Calculations on the gas-phase oxidative addition Rh(C2H4)Cp + NH3 → RhH(C2H4)(NH2)Cp with r2SCAN-D4//ωB97X-D3(BJ) (remark: the same calculation in ωB97M-V missed its lab check on activation energies) yield an enthalpic barrier at 298 K from infinitely separated reactants along the singlet reaction path of 1.0 kJ mol⁻¹.

With PBE0-D3(BJ), we obtain for the gas-phase reaction Nb(OMe)5 → NbH(OMe)4 + HCHO (remark: not checked against measurements; the saddle lies below the separated products) a ΔH^‡(298 K), single step of 201.9 kJ mol⁻¹ and a ΔS^‡ for one step at 298 K, 1 bar of 6 J/(mol K).

Calculations on the gas-phase reaction NbH(NMe2)4 → Nb(NMe2)3 + HNMe2 with PBE0-D3(BJ) (remark: not checked against measurements; the saddle lies below the separated products; the products need a change of spin) yield a ΔH^‡(298 K), single step of 146.0 kJ mol⁻¹ and a ΔS^‡ for one step at 298 K, 1 bar of -2 J/(mol K).

Calculations on the gas-phase reaction GaH3 + H2S → GaH2(SH) + H2 with ωB97M(2)//PBE0-D3(BJ) (remark: not checked against measurements; the barrier from the reactants' complex may be much higher) yield a Δ‡H (one step, 298 K, from separated reactants) of 38.2 kJ mol⁻¹.

Calculations on the gas-phase reaction SiH3(NEtMe) → SiH4 + MeN=CHMe with r2SCAN-D4//PBE0-D3(BJ) (remark: not checked against measurements) yield a ΔH^‡(298 K), single step of 277.2 kJ mol⁻¹.

Calculations on SiH4 oxidative addition at Ir(Me-amd)(CO)2 forming IrH(Me-amd)(SiH3)(CO)2 in the gas phase (Me-amd: N,N'-dimethylacetamidinate) with r2SCAN-D4//ωB97X-D3(BJ) (remark: the same calculation in ωB97M-V missed its lab check on activation energies) yield an enthalpic barrier at 298 K from infinitely separated reactants along the singlet reaction path of 39.4 kJ mol⁻¹.

With PBE0-D3(BJ), we obtain for the gas-phase reaction AlH3(NEtMe2) + H2O → AlH2(OH)(NEtMe2) + H2 (remark: not checked against measurements; the barrier from the reactants' complex may be much higher) a Δ‡H (one step, 298 K, from separated reactants) of 24.1 kJ mol⁻¹ and an entropic term ΔS‡ of the one-step barrier at 298 K and 1 bar, measured from separated reactants of -156 J/(mol K).

Calculations on the gas-phase reaction Ir(hfac)(C2H4)2 + H2 → IrH(C2H4)2 + Hhfac (hfac: hexafluoroacetylacetonato) with ωB97M(2)//PBE0-D3(BJ) (remark: not checked against measurements; the saddle lies below the separated products; oxidative addition wasn't searched) yield a Δ‡H (one step, 298 K, from separated reactants) of 113.4 kJ mol⁻¹.

With CCSD(T)//ωB97X-D3(BJ), we obtain for the gas-phase reaction RuO4 + SiH3OH → RuO3(OSiH3)(OH) (second reactant: a molecular model of a lone silanol, in its smallest model; surface modeled: silica) (remark: not checked against measurements; its basis overbinds saddles with such heavy atoms, so the barrier is probably too low) an enthalpic barrier at 298 K from infinitely separated reactants along the singlet reaction path of 110.4 kJ mol⁻¹.

Calculations on the gas-phase reaction SnH3(SMe) → SnH2 + MeSH with PBE0-D3(BJ) (remark: not checked against measurements) yield a ΔH^‡(298 K), single step of 162.7 kJ mol⁻¹ and a ΔS^‡ for one step at 298 K, 1 bar of 0 J/(mol K).

With PBE0-D3(BJ)//ωB97X-D3(BJ), we obtain for the gas-phase reaction Al(CH3)3 + Si(NH2)4 → Al(CH3)2(NH2) + Si(CH3)(NH2)3 (second reactant: a molecular model of an amino group; surface modeled: silicon nitride) (remark: not checked against measurements) an enthalpic barrier at 298 K from infinitely separated reactants along the singlet reaction path of 21.8 kJ mol⁻¹.

Calculations on the gas-phase oxidative addition Ru(dmbd)(CO)2 + CH3OH → RuH(CH3O)(dmbd)(CO)2 (dmbd: 2,3-dimethylbutadiene) with r2SCAN-D4//ωB97X-D3(BJ) (remark: the same calculation in ωB97M-V missed its lab check on activation energies; part of the path wasn't followed, so the barrier may be higher) yield an enthalpic barrier at 298 K from infinitely separated reactants along the singlet reaction path of 64.3 kJ mol⁻¹.

With RPBE//PBE0-D3(BJ), we obtain for the gas-phase reaction Al(CH3CH(CH2)CH3)2(acac) → AlH(CH3CH(CH2)CH3)(acac) + CH3C(CH2)CH3 (acac: acetylacetonate) (remark: the same calculation in ωB97M-V missed its lab check on main-group barriers) a ΔH‡_298 (single step) of 181.2 kJ mol⁻¹.

With ωB97M-V//PBE0-D3(BJ), we obtain for the gas-phase reaction GaMe2(OiPr) + H2O → GaMe(OH)(OiPr) + CH4 (remark: not checked against measurements; the barrier from the reactants' complex may be much higher) a Δ‡H (one step, 298 K, from separated reactants) of 63.6 kJ mol⁻¹, a single-step activation free energy from separated reactants at 298 K and 1 bar of 110 kJ mol⁻¹, a single-step activation free energy from separated reactants at 500 K and 1 bar of 143 kJ mol⁻¹ and a single-step activation free energy from separated reactants at 700 K and 1 bar of 174 kJ mol⁻¹.

With PBE0-D3(BJ)//ωB97X-D3(BJ), we obtain for MoO2I2 + HCOOH → MoO2(HCOO)I + HI (gas-phase protonolysis) (remark: the same calculation in ωB97M-V missed its lab check on activation energies) an enthalpic barrier at 298 K from infinitely separated reactants along the singlet reaction path of 47.9 kJ mol⁻¹.

With PW6B95-D3(BJ)//ωB97X-D3(BJ), we obtain for the gas-phase protolysis Si(CH3)3(N(CH3)2) + HCOOH → Si(CH3)3(OCHO) + HN(CH3)2 (remark: the same calculation in ωB97M-V missed its lab check on activation energies) an enthalpic barrier at 298 K from infinitely separated reactants along the singlet reaction path of 7.4 kJ mol⁻¹.

Calculations on the gas-phase reaction of Co(CO)3 with NH3 giving the oxidative-addition product CoH(NH2)(CO)3 with PBE0-D3(BJ)//ωB97X-D3(BJ) (remark: the same calculation in ωB97M-V missed its lab check on activation energies) yield an enthalpy barrier at 298 K with respect to the free reactants on the doublet potential energy surface of 90.3 kJ mol⁻¹.

With CCSD(T)//PBE0-D3(BJ), we obtain for the gas-phase reaction Mo(EtCp)2H2 + NH3 → Mo(EtCp)H2(NH2) + EtCpH (remark: not checked against measurements; the saddle lies below the separated products; the barrier from the reactants' complex may be much higher) a Δ‡H (one step, 298 K, from separated reactants) of 206.0 kJ mol⁻¹.

With optB88-vdW//PBE0-D3(BJ), we obtain for the gas-phase reaction Al(C2H5)2Cl → AlH(C2H5)Cl + C2H4 (remark: the same calculation in ωB97M-V missed its lab check on main-group barriers) a ΔH‡_298 (single step) of 117.0 kJ mol⁻¹.

With PW6B95-D3(BJ)//ωB97X-D3(BJ), we obtain for the addition channel of the gas-phase OsO4 + NH3 reaction leading to OsO3(NH2)(OH) (remark: not checked against measurements) an enthalpic barrier at 298 K from infinitely separated reactants along the singlet reaction path of 123.2 kJ mol⁻¹.

Calculations on the gas-phase reaction Pt(MeCp)Me3 + H2O → Pt(MeCp)Me2(OH) + CH4 with r2SCAN-D4//PBE0-D3(BJ) (remark: not checked against measurements; the barrier from the reactants' complex may be much higher) yield a Δ‡H (one step, 298 K, from separated reactants) of 142.1 kJ mol⁻¹.

With PBE0-D3(BJ)//ωB97X-D3(BJ), we obtain for the gas-phase reaction HF + SiH(NH2)3 → H2 + SiF(NH2)3 (second reactant: a molecular model of a hydride on nitride; surface modeled: silicon nitride) (remark: not checked against measurements) an enthalpic barrier at 298 K from infinitely separated reactants along the singlet reaction path of 71.7 kJ mol⁻¹.

Calculations on the gas-phase reaction MoHCl3(NCMe)2 → MoCl2(NCMe)2 + HCl (NCMe: acetonitrile) with ωB97M(2)//PBE0-D3(BJ) (remark: not checked against measurements; the products need a change of spin) yield a ΔH^‡(298 K), single step of 147.4 kJ mol⁻¹.

With PBE0-D3(BJ), we obtain for the gas-phase reaction SnMe3(NEt2) → SnMe3(NHEt) + C2H4 (remark: not checked against measurements) a ΔH^‡(298 K), single step of 242.7 kJ mol⁻¹ and a ΔS^‡ for one step at 298 K, 1 bar of 2 J/(mol K).

With PBE0-D3(BJ), we obtain for the gas-phase reaction Si2H6 + NH3 → SiH2(SiH3)(NH2) + H2 (remark: not checked against measurements; the barrier from the reactants' complex may be much higher) a Δ‡H (one step, 298 K, from separated reactants) of 145.7 kJ mol⁻¹ and an entropic term ΔS‡ of the one-step barrier at 298 K and 1 bar, measured from separated reactants of -134 J/(mol K).

With CCSD(T)//PBE0-D3(BJ), we obtain for the gas-phase reaction TeH(OEt) → TeH2 + MeCHO (remark: not checked against measurements) a ΔH^‡(298 K), single step of 253.7 kJ mol⁻¹.

Calculations on the gas-phase reaction PH2(NHtBu) → PH + tBuNH2 with PBE0-D3(BJ) (remark: not checked against measurements; the products need a change of spin) yield a ΔH^‡(298 K), single step of 217.8 kJ mol⁻¹ and a ΔS^‡ for one step at 298 K, 1 bar of 0 J/(mol K).

With ωB97M(2)//PBE0-D3(BJ), we obtain for the gas-phase reaction AlCl2(OEt) → AlHCl2 + MeCHO (remark: not checked against measurements; the saddle lies below the separated products) a ΔH^‡(298 K), single step of 145.8 kJ mol⁻¹.

With PBE0-D3(BJ)//ωB97X-D3(BJ), we obtain for gas-phase ligand exchange between SnCl4 and SiH2I2 to form SnCl3I and SiH2ClI (remark: not checked against measurements) an enthalpic barrier at 298 K from infinitely separated reactants along the singlet reaction path of 84.6 kJ mol⁻¹.

With PBE0-D3(BJ), we obtain for the gas-phase reaction Cd(OEt)2 → CdH(OEt) + MeCHO (remark: not checked against measurements) a ΔH^‡(298 K), single step of 133.5 kJ mol⁻¹ and a ΔS^‡ for one step at 298 K, 1 bar of -5 J/(mol K).

With ωB97M-V//PBE0-D3(BJ), we obtain for the gas-phase reaction Mo(NtBu)2H(NMe2) → Mo(NtBu)2 + HNMe2 (remark: not checked against measurements; the saddle lies below the separated products; the products need a change of spin) a ΔH^‡(298 K), single step of 181.1 kJ mol⁻¹, a Gibbs activation energy of the one-step reaction at 298 K and 1 bar of 179 kJ mol⁻¹, a Gibbs activation energy of the one-step reaction at 500 K and 1 bar of 179 kJ mol⁻¹ and a Gibbs activation energy of the one-step reaction at 700 K and 1 bar of 179 kJ mol⁻¹.

Calculations on the gas-phase reaction Pt(MeCp)HMe2 → Pt(MeCp)Me + CH4 with PBE0-D3(BJ) (remark: not checked against measurements; the saddle lies below the separated products) yield a ΔH^‡(298 K), single step of 68.6 kJ mol⁻¹ and a ΔS^‡ for one step at 298 K, 1 bar of 3 J/(mol K).